Simulation summary

- (11$\bar{2}$0) NaSbSSe surface (space group R3m), 4.1 Å film: HSE06@PBE valence band maximum below the vacuum level 5.19 eV
- InGa2As3 (space group I-4m2), (100) surface, 10.4 Å film: HSE06 hybrid DFT valence band maximum below the vacuum level 5.23 eV
- W$_4$SeS$_7$, neutral S-site vacancy (site 1 of 3) in a sheet, 36-atom cell: DFT (PBEsol) (remark: doubtful) valence band maximum below the vacuum level 5.78 eV
- (110) chalcopyrite InGaP$_2$ surface (space group I$\bar{4}$2d), 6.0 Å film: DFT (PBEsol) valence band maximum below the vacuum level 5.33 eV
- tin(IV) selenide, 2D slab: PBE0@PBE valence band maximum below the vacuum level 6.89 eV
- WMoO4, sheet: HSE06@PBE valence band maximum below the vacuum level 6.82 eV
- (11$\bar{2}$0) wurtzite gallium(III) phosphide surface, 7.7 Å film: DFT (PBEsol) valence band maximum below the vacuum level 5.54 eV [measured: GaP (F-43m): ionisation energy = 6.01 eV]
- (11$\bar{2}$0) CdInAlO$_4$ surface (space group R3m), 8.4 Å film: DFT (PBEsol) valence band maximum below the vacuum level 5.90 eV
- (001) diamond-cubic germanium surface, 4.3 Å film, hydrogen-capped: HSEsol valence band maximum below the vacuum level 5.94 eV
- (001) NaCl-type lithium hydride surface, 22.1 Å film: PBE0@PBE valence band maximum below the vacuum level 5.07 eV
- Si3CGe2 (space group I-4m2), (100) surface, 3.6 Å film: DFT (PBEsol) valence band maximum below the vacuum level 4.32 eV
- Hg2SSe (space group P63mc), (10-10) surface, 7.5 Å film: DFT-LDA valence band maximum below the vacuum level 5.71 eV